V<sub>2</sub>Ni<sub>3</sub> (I4/mmm) was studied in r2SCAN, where its formation energy per atom equals -0.15 eV per atom.

Pd3MgIn2 (P-3m1) was studied in HSE06, where its formation energy per atom equals -0.82 eV per atom.

Ti3Zr (Cmmm) was studied in BLYP, where its formation energy per atom equals 0.10 eV per atom.

La<sub>2</sub>O (P6<sub>3</sub>mc) was studied in r2SCAN, where its formation energy per atom equals -1.87 eV per atom.

RbKAgAs (P2<sub>1</sub>/m) was studied in N12, where its formation energy per atom equals -0.24 eV per atom.

YAuSn (P6<sub>3</sub>mc) was studied in optB86b-vdW, where its formation energy per atom equals -0.88 eV per atom.

V<sub>2</sub>STe<sub>3</sub> (P-3m1) was studied in optPBE-vdW, where its formation energy per atom equals -0.45 eV per atom.

Nb<sub>2</sub>AlSb<sub>3</sub> (P-4m2) was studied in MACE-MPA-0 (machine-learned potential), where its formation energy per atom equals -0.26 eV per atom.